Calculated properties

| Formula | Space group | Method | Average distance from the Pt site to its 10 nearest neighbors [Å] |
|---|---|---|---|
| ordered PtGe0.5Si0.5 | P21/m, No. 11 | GGA-PBE | 2.741 |
| Pd2Pt2GeSi3 | Pm | GGA-PBE | 2.702 |
| IrPt3Si4 | Pm, No. 6 | GGA-PBEsol | 2.658 |
| CoPt3Ge2Si2 | Pm, No. 6 | GGA-PBEsol | 2.670 |